Task: estimate the PBEsol result for a Sr substitutional on U in UIr<sub>2</sub>Si<sub>2</sub> [I4/mmm] (substitution level 1/6).
Answer: density of states within about 0.4 eV of the Fermi level 1.248 states/eV per atom, spin polarisation near the Fermi level 10.68 %, net spin moment of the cell 2.34 μB and largest spin moment on one atom 1.719 μB